At the DFT-LDA level, Pb2GeSn [P-4m2] shows a volume of 32.2 Å³/atom.
At the MACE-MPA-0 (machine-learned potential) level, tetragonal Ti2AgCu [No. 99] shows a volume of 15.9 Å³/atom.
At the GGA-PBE level, tetragonal Sn4TeSSe2 [No. 123] (2 + 2 superlattice) (remark: doubtful: differences from other cells or methods may come from unequal k-meshes, smearings or other settings) shows a volume of 28.3 Å³/atom.
According to PBE+rVV10L, Li2Cu2TiS4 [I-42m] (1 + 1 superlattice) has a volume of 18.1 Å³/atom.